formula, space group, case, theory, remark, result
film of HfO2 on SiO2-covered Si(001), -, added O atom (bonded to 2 Si at 1.61 to 1.62 Å with an angle of 152°; 1.4 Å into the amorphous SiO2 from the Si/SiO2 interface at the channel's upper face) at interstitial O (charge 0; 1.4 Å into the amorphous SiO2 from the Si/SiO2 interface at the channel's upper face) in a stack, HSE06 ΔSCF, atoms' shifts narrowly missed their lab check; one small model of the interface; atoms move off their sites, O 1s binding energy shift with respect to the average peak position within the amorphous SiO2 on top of the channel without the defect -0.26 eV
bare (0001)-oriented Ru, -, "band of the Ru-F stretch of F bonded to Ru and W (mixed with the skeletal bend at W bonded to five F and three Ru; one mode per cell) at the reacting site after the step WF6 → WF5* + F*, 1.0 nm² per periodic cell", PBEsol, the product may have lower forms, average bond length for the stretching mode 2.230 Å
amorphous Na2Si2O5, -, "reaction Na-O + HF → Na-F + H-O of one molecule with one Na-O bond, at one 2.23 Å bond picked as typical, with the attacked Na bonded to 5 O, and the leaving O to 1 Si and 3 Na at angles of 97°, 97° and 134° to the bond", rev-vdW-DF2 on r²SCAN+rVV10 geometries, the same calculation in r2SCAN+rVV10 missed its lab check on reaction energies; a learned potential made the glass; other bonds change too; the search is unsure in glasses with a metal; the molecule falls apart with no barrier; the attacked bond doesn't fully break, energy of the product minus that of the free molecule plus the empty glass -0.78 eV
silicon (100) surface in the 2×1 reconstruction with one bromine atom at each end of every dimer, -, "etch step (*Si)2(*SiBr)SiBr + H2O(g) → (*Si)2(*SiBr)Si(OH) + HBr(g) (H2O replacing Br), A_cell = 1.18 nm²", HSE06-D3(BJ)//r²SCAN+rVV10, r2SCAN+rVV10 missed its lab check on barriers; a higher saddle may lie on the way; the saddle covers only a later part of the step; the saddle may be that of another motion, "ΔE‡ relative to the adsorbed reactants 0.87 eV; transition state energy ETS referenced to the free reactants 0.62 eV; maximum energy increase from any state to any later state along the reaction path, counting desorption 0.87 eV"
TaSi2, P6_222, "Re diffusion via vacancies, on the Ta sublattice, in a pair with one Ta vacancy", r2SCAN, this method missed its lab check; an upper bound, activation energy of diffusion at a fixed vacancy concentration 5.59 eV
clean RuAl(110) surface, -, "ordered monolayer of the amine C12H27N (R-NH2 → RNH2*, R = dodecyl), molecular coverage 3.99 nm⁻², 1 per periodic cell", BEEF-vdW on rev-vdW-DF2 geometries, not checked against measurements; r2SCAN+rVV10's magnetism here may be an artefact, "ΔE_rxn per molecule (vs uncoated surface + gas, negative if favourable) -1.33 eV; surface work function prior to functionalisation 4.91 eV"
(0001) surface of β-Si3N4 terminated by OH (6.0 nm⁻²) and NH (6.0 nm⁻²), -, "etch step (*N)2(*NH)Si(OH) + HF(g) + H2O(g) → (*N)(*NH)SiF(OH) + *NH + H2O(g) (HF breaking the Si-N back bond (to *N), with H2O as the proton's relay), A_cell = 1.50 nm²", HSE06-D3(BJ)//r²SCAN+rVV10 with a ωB97M-V cluster correction, "not checked against measurements; the surface is metastable, as it has a lower form", pre-reaction coadsorption energy of the two molecules (negative values indicate binding) -1.14 eV; E_rxn (non-interacting products minus non-interacting reactants) -0.02 eV; adsorbed product complex energy with respect to the isolated reactants -0.52 eV
MgZnSe2, P-4m2, "Gd on Zn's site, an ordered alloy", DD-RSH-CAM, a further charge may be stable; this method missed its lab check, lower end of the stable charge-state range -1 e
"thermal ALD of ZrAl3 on Al-terminated D023-ZrAl3(110) from ZrCpCl3, then Al(CH3)3, then H2", -, "doses: 10 Pa for 2 s then 100 Pa for 10 s then 100 Pa for 10 s, with 5 s purges", a mean-field microkinetic model on RPBE//rev-vdW-DF2 (worse than guessing on published processes), "this model missed its lab check; the model has no sink for the precursor's carbon, so any that stays limits growth; no growth of ZrAl3, with solid C favoured; that may be false, as this functional puts deposition too far uphill; the co-reactant alone keeps depositing its own metal; not yet steady", net Al gain per ALD cycle at a substrate temperature of 300 °C 0.26 atoms/nm²; net Zr gain per ALD cycle at a substrate temperature of 300 °C 0.00 atoms/nm²
HfO2, Pca2_1, "Al_{Hf}–Si_{Hf} complex, charge 0, spin 1/2, about C1 symmetry, nucleus: Al with 5 O at 1.86 to 1.95 Å, part of the defect, 1.95 Å from the atom with the most spin", PBEsol on HSE06 geometries, "a lower, rearranged state exists; the electron may be partly the host's own; the isotropic part lacks core polarization", isotropic component of the aluminum-27 hyperfine interaction -22.5 MHz; ²⁷Al anisotropic hyperfine constant b (A∥ = a + 2b) 0.64 MHz
amorphous In-Ga-Zn oxide (In:Ga:Zn = 1:1:2), -, "O atom (bonded to 1 In, 1 Ga and 1 Zn at 1.85 to 2.08 Å), defect-free, quenched sample 7", LAK on r²SCAN geometries, such values missed their lab check; a learned potential made the glass, NQCC C_Q for ¹⁷O 3.60 MHz
gaseous V(NtBu)F3⁻, -, "doublet, anion of: (tert-butylimido)trifluorovanadium", ωB97X-D3(BJ), -, lowest Hirshfeld spin population on a single F atom 0.01; most positive spin population of an individual fluorine atom from Hirshfeld analysis 0.04
"hydroxylated α-cristobalite SiO2(101) (4.9 OH/nm², single silanols)", -, "etch step (*O)3SiF + HF(g) → (*O)2SiF2 + *OH (HF breaking the Si-O back bond; biaxially strained by +2%), A_cell = 1.70 nm²", HSE06-D3(BJ)//r²SCAN+rVV10 with a CCSD(T) cluster correction, r2SCAN+rVV10 missed its lab check on barriers; a higher saddle may lie on the way, ΔE‡ relative to the adsorbed reactants 1.77 eV; transition state energy ETS referenced to the free reactants 1.06 eV; energy barrier for the reverse reaction 1.09 eV
amorphous InGaZnO4 with a low mass density of 5.24 g cm⁻³, -, "Zn atom (bonded to 4 O; 3.49 Å from the defect) at an O vacancy with one H 2.3 Å away (charge +1; as H on metal; the missing O was bonded to 1 In, 1 Ga and 1 Zn; the metals nearest to the vacant site are In at 2.1 Å, Zn at 2.4 Å, Ga at 3.3 Å, In at 3.5 Å and Zn at 3.7 Å)", HSE06 on r²SCAN geometries, such values missed their lab check; a learned potential made the glass; includes a lasting rearrangement of the glass, electric quadrupole interaction constant C_Q(⁶⁷Zn) 24.3 MHz
Ta replacing Al at the Σ = 11 (113)[1-10] symmetrical tilt grain boundary in Cu3Au-type Al3Sc, -, areal solute density 0.9 atoms/nm², LAK + Landauer transport, the same calculation in r2SCAN missed its lab check on pure metals' clean boundaries; may not be converged, change in specific resistance relative to the clean grain boundary -0.19 fΩ m²; RA 1.59 fΩ m²; average electron reflection coefficient 47.6 %; area-normalized Landauer conductance 0.2994 ×10¹⁵ S/m²
"Ge(GeH3)3-GeH3 + HF + H3O⁺ in water, Ge-Ge bond cleavage (cluster model of germanium)", -, "3 additional explicit waters, 1 M preassociated etchant, dissociative mechanism", r²SCAN-D4/SMD//B3LYP-D4, this method missed its lab check; ωB97M-V's barriers for Ge and SiGe are far above those from measured etch rates, "overall free-energy barrier ΔG‡ (25 °C, largest climb from the reactants or any earlier minimum) 163.6 kJ mol⁻¹; base-10 logarithm of the per-bond Eyring rate in s⁻¹ at 25 °C and a pre-associated etchant concentration of 1 mol L⁻¹ -15.9"
m-ZrO2, -, "Cl_{O}–N_{O} complex, charge +1, spin 1/2, on the O site with 3 Zr at a mean 2.09 Å and the O site with 3 Zr at a mean 2.09 Å, about C1 symmetry, nucleus: Zr with 5 O at 2.04 to 2.24 Å, 1 N at 2.16 Å and 1 Cl at 2.63 Å, 2.16 Å from the atom with the most spin", r²SCAN on HSE06 geometries, this charge is never the stable one; the isotropic part is numerically unsure by about 3 MHz; the isotropic part lacks core polarization; in a test radical the isotropic part was over 25% off the all-electron value, ⁹¹Zr isotropic hyperfine coupling constant 15.1 MHz
"bare tetragonal SrTiO3(001), SrO-ended", -, "ordered monolayer of the carboxylic acid C9H18O2 (R-COOH → RCOO* + H*, R = octyl, H* on a surface anion), molecular coverage 3.3 nm⁻², 1 per periodic cell", rev-vdW-DF2, this kind of calculation missed its lab check; such tilts were far too large, inclination of the molecular tails to the surface normal 55 deg
corundum (Al2O3), -, "As_{O}, total spin moment of 0 μB in the +3 charge state and 1 μB in the +2 charge state, with a metastable structure in the +2 charge state", HISS, it has rearranged away from the named sites; one charge is never the lowest (negative U), total mass-weighted distortion ΔQ (+3/+2) 3.52 amu^½ Å; ΔR_max between charge states +3 and +2 0.33 Å
amorphous In-Ga-Zn oxide (In:Ga:Zn = 3:1:2), -, "O atom (bonded to 3 In and 1 Zn; 3.45 Å from the defect) at an O vacancy holding one H (charge -1; as H on metal; the missing O was bonded to 1 In and 2 Zn; nearest metals Zn at 1.8 Å, Zn at 2.0 Å, In at 2.1 Å, In at 3.3 Å and Ga at 3.4 Å)", r2SCAN, "not checked against measurements; a learned potential made the glass; it may ionize in a larger cell; metals trap two of the electrons, and in HSE06 such forms are almost never as stable as charge +1; without the cell's charged background, about 0.2 eV higher per unit of positive charge; with the core hole its sign may differ", "O 1s binding energy shift without final-state effects, relative to the O average in the defect-free film -0.36 eV; O 1s binding energy shift in the initial-state approximation, relative to the same atom without the defect -0.20 eV"
a-ZrF4, -, "reaction Zr* + 4 F* + 4 Hhfac(g) → Zr vacancy + Zr(hfac)4(g) + 4 HF(g) at a top Zr atom (originally bonded to 6 F), 1.39 nm² slab cell", ωB97M-V//r²SCAN+rVV10, r2SCAN+rVV10 missed its lab check on which materials etch; one site of one small amorphous model, total reaction energy per atom removed 2.18 eV
a-InGaZnO (In:Ga:Zn = 1:4:1), -, "O atom (bonded to 1 In, 1 Ga and 1 Zn; 3.58 Å from the defect) (the lower in coupling of 2 such) at an O vacancy (charge +2; the missing O was bonded to 2 Ga and 1 Zn; nearest metals Zn at 2.0 Å, Ga at 2.3 Å, Ga at 2.6 Å, In at 3.0 Å and Ga at 3.7 Å)", HSE06 on r²SCAN geometries, such values missed their lab check; a learned potential made the glass; includes a lasting rearrangement of the glass, NQCC C_Q for ¹⁷O 5.00 MHz
reaction MoCp2* + H* → Mo(Cp)* + CpH* on Mo/N-terminated β-Mo2N(001), -, -, harmonic transition-state theory on RPBE//rev-vdW-DF2, "an adsorbate's ring lies on the surface, and has nearly left its metal; a lower path, on which other bonds change too, may exist; only an estimate, as no saddle converged", "log10 of the forward rate constant in s⁻¹ at 200 °C, per site at unit coverages -11.1; log10 of the forward rate constant in s⁻¹ at 300 °C, per site at unit coverages -6.7; log10 of the forward rate constant in s⁻¹ at 400 °C, per site at unit coverages -3.6"
clean AlN(10-10), -, "C atom (in C9H24HfN3; bonded to 3 H and N; C-N 1.45 Å; one of 2 alike) of reacted Hf(NEtMe)4 (split into C9H24HfN3 (on Al and N) and C3H8N (on Al)), θ = 0.59 nm⁻²", r²SCAN+rVV10, other products may be lower, distance from C to its nearest bonded H neighbour 1.09 Å; longest C–H bond length 1.10 Å; height above the topmost non-hydrogen atom of the adsorbate-free surface 4.9 Å
gas-phase dissociation Zr(GeH3)(NMe2)3 → Zr(NMe2)3 + GeH3, -, -, r²SCAN-D4//ωB97X-D3(BJ), not checked against measurements, ΔE_diss(0 K) 2.79 eV
PtAl2, Fm-3m, "freestanding (110) thin film (t = 0.63 nm), number of atomic layers: 3, T: 300 K, transport axis: [1-10]", PBEsol + non-self-consistent spin-orbit coupling on rescaled r²SCAN geometries, not checked against measurements, "width-normalized ballistic conductance 4.75 G₀/nm; ballistic conductance per unit cross-sectional area 0.589 ×10¹⁵ S/m²; ballistic conductance per unit area relative to bulk 0.687; relative conductivity σ/σ_bulk (constant-τ approximation, same τ for both) 0.437"
an O vacancy with 2 N in place of 2 O beside it near the interface of amorphous Al2O3 on amorphous InGa3Zn2O8, -, 0.3 Å into the amorphous InGa3Zn2O8 from interface 1, HSE06, one site in one model; involves a charge at which two N have bonded as N2 or its anion; the defect moves or rebonds away from this site, "net spin moment, q = +6 0.00 μB"
gaseous P(NH2)(OtBu)2, -, name: aminobis(tert-butoxy)phosphine, G0W0@ωB97X-D3(BJ)//ωB97X-D3(BJ), -, "ionisation energy of occupied level 1, counted from the highest, degenerate levels grouped 8.6 eV; ionisation energy of occupied level 2, counted from the highest, degenerate levels grouped 9.9 eV; ionisation energy of occupied level 3, counted from the highest, degenerate levels grouped 10.5 eV; ionisation energy of occupied level 4, counted from the highest, degenerate levels grouped 10.7 eV; ionisation energy of occupied level 5, counted from the highest, degenerate levels grouped 11.2 eV; ionisation energy of occupied level 6, counted from the highest, degenerate levels grouped 12.0 eV"
4H-SiC, P6_3mc, "C_{Si}–Cl_{C} complex, 4H crystal, complex on hexagonal (h) carbon and cubic (k) silicon sites, Q = 0, electron spin 1/2, roughly Cs geometry", HSE06, -, spin population summed over all C atoms 0.29 electrons; spin population summed over all Cl atoms 0.02 electrons; spin population summed over all Si atoms 0.69 electrons
polar orthorhombic (Pca21) ZrO2 with Al on 3.12% of the cation sites and H on 1.56% of the anion sites, -, "stress-free, one quasi-random Zr31AlO63H cell", r2SCAN, not checked against measurements, lattice constant a 5.284 Å; b-axis lattice constant 5.058 Å; c-axis lattice parameter 5.079 Å
reaction Rh(EtCp)(cod)* → Rh(cyclo[C(CHCH3)CHCHCHCH])(cod)* + H* on Rh(211), -, "cod: 1,5-cyclooctadiene", r²SCAN+rVV10//rev-vdW-DF2, "this method puts whole depositions too far uphill; an adsorbate's ring lies on the surface, and has nearly left its metal; a bond is so stretched that an adsorbate may be little more than its pieces; the slab's lower magnetic state isn't used", reaction energy with each species adsorbed separately -1.32 eV
amorphous gallium zinc oxide with an atomic Ga:Zn ratio of 5:1, -, "O atom (of a hydroxyl; neighbours Ga at 1.90 Å (which has 4 O), Zn at 1.97 Å (4 O); H at 1.032 Å; 1.03 Å from the defect) at interstitial H (charge +1; as a hydroxyl; nearest metals Ga at 2.3 Å, Zn at 2.3 Å, Ga at 2.7 Å, Ga at 3.0 Å and Ga at 3.6 Å)", HSE06 on r²SCAN geometries, such values missed their lab check; a learned potential made the glass, NQCC C_Q for ¹⁷O 6.12 MHz; electric field gradient asymmetry parameter 0.20